formula  case  functional  remark  IR band intensity per simulation cell (electric field along the surface normal) [km/mol]
SiO2(101) (α-cristobalite, 4.9 single silanols/nm²)  band of the bend of OH bonded to Si (mixed with the Si-O stretch of OH bonded to Si; motion of the slab's own bonds; the higher in wavenumber of 2 such; one mode per cell) at the reacting site before the step O-MoCl4* + H2O → O-MoCl3(OH)* + HCl (earlier: MoCl5 binds at O-H and loses Cl as HCl), cell covering 1.6 square nanometres  r2SCAN+rVV10  not checked against measurements  1.4
clean Si(111)-2×2 with adatoms  band of the bend of SiH bonded to three Si (2 modes per cell) at the reacting site after the step AsH3(g) → AsH2* + H* (at an adatom and the nearest rest atom (bare Si and bare Si)), 1.5 nm² cell  rev-vdW-DF2  not checked against measurements; the product may have lower forms  0.0